## LiSi2N3 (space group Cmc2_1), C substitutional on N, Wyckoff 8b, (x, y, z) = (0.2, 0.36, 0.13)
r2SCAN with HSE06 band edges results
emission width at 300 K (electron capture at charge 0): 0.65 eV

## CaAs (space group P-62m)
r2SCAN+rVV10 with HSE06 band edges results
p type limit above valence band: -0.85 eV
n type limit below conduction band: -0.35 eV